amorphous Al2O3 on amorphous SiO2, Al atom (bonded to 3 O at 1.69 to 1.71 Å; 2.0 Å from the defect's centre; 2.0 Å into the amorphous Al2O3 from the interface) at an O vacancy (charge +2; 2.6 Å into the amorphous Al2O3 from the interface) in a stack by HSE06 hybrid DFT (remark: one small model of the interface) -> q_IAO(Al) in the ground state 1.48 e